Simulation summary

* zincblende AsGa (110) surface, 16.3 Å thick film: LDA E_vac − E_CBM 4.31 eV [observed: electron affinity 4.07 eV (single crystal, (110) face, photoelectric threshold minus gap)]
* SnGeSiN4 (P21/m), (100) surface, 14.2 Å film: PBEsol E_vac − E_CBM 4.93 eV
* quartz-type GeO2 (0001) surface, 7.6 Å thick film: r2SCAN E_vac − E_CBM 5.20 eV
* AlSb (110) surface (F-43m), 8.7 Å thick film: RPBE+D3 E_vac − E_CBM 4.06 eV [observed: electron affinity 3.65 eV (single crystal, (110) face, photoelectric threshold minus gap)]
* CuPt-ordered In0.5Ga0.5P (11-20) surface, 4.0 Å thick film: HSE06@PBE E_vac − E_CBM 3.39 eV
* CsF6Nb (11-20) surface (R-3), 8.0 Å thick film: PBEsol E_vac − E_CBM 3.94 eV
* SeSn, two-dimensional (2D) nanosheet: PBE E_vac − E_CBM 3.28 eV
* Li4NH (I41/a), (001) surface, 4.9 Å film: HSE06@PBE E_vac − E_CBM 1.30 eV
* Li2AgBr3 (C2/m), (010) surface, 12.0 Å film: PBE+D3 E_vac − E_CBM 3.48 eV
* BiLaS3 (11-20) surface (P3m1), 9.2 Å thick film: HSE06@PBE E_vac − E_CBM 2.97 eV
* InSeTeY (11-20) surface (R3m), 8.4 Å thick film: PBEsol E_vac − E_CBM 3.33 eV
* Pb3S2Se (100) surface (C2/m), 6.4 Å thick film: PBE E_vac − E_CBM 4.32 eV
* BiCoZr (110) surface (F-43m), 11.0 Å thick film: PBE E_vac − E_CBM 3.84 eV
* α-quartz O2Si (0001) surface (P3_221), 10.9 Å thick film: r2SCAN E_vac − E_CBM 4.21 eV [observed: O2Si (amorphous): electron affinity 0.9 eV (300 K, approximate)]
* InGa3As2Sb2 (P3m1), (11-20) surface, 6.4 Å film: PBEsol E_vac − E_CBM 4.45 eV
* wurtzite CdSe (10-10) surface (P6_3mc), 11.4 Å thick film: LDA E_vac − E_CBM 4.96 eV [observed: CdSe (wurtzite, P63mc): electron affinity 4.95 eV (300 K)]
* Al3AsP2 (010) surface (Imm2), 5.9 Å thick film: WC E_vac − E_CBM 5.17 eV
* wurtzite GaSb (P63mc), (11-20) surface, 6.5 Å film: LDA E_vac − E_CBM 4.70 eV [observed: GaSb (F-43m): electron affinity 4.06 eV (approximate value)]
* Cd2Hg2SeTe3 (11-20) surface (R3m), 11.6 Å thick film: RPBE E_vac − E_CBM 4.34 eV
* alpha-MoO3, two-dimensional (2D) nanosheet, thickness 1 layer: RPBE E_vac − E_CBM 6.66 eV [observed: MoO3 (Pnma): electron affinity 6.4 eV]
* Cl6FeSc (R3), two-dimensional (2D) nanosheet, thickness 1 layer: rev-vdW-DF2 E_vac − E_CBM 6.88 eV
* rhombohedral CoLaO3 (11-20) surface, 10.8 Å thick film: r2SCAN E_vac − E_CBM 4.93 eV
* C2HfSi, (11-20) thin film, with a thickness of about 10 Å, orientation given in the ordered crystal's own axes: vdW-DF-cx E_vac − E_CBM 2.74 eV
* SnPbSeTe (P4/nmm), (100) surface, 4.4 Å film: PBEsol E_vac − E_CBM 3.59 eV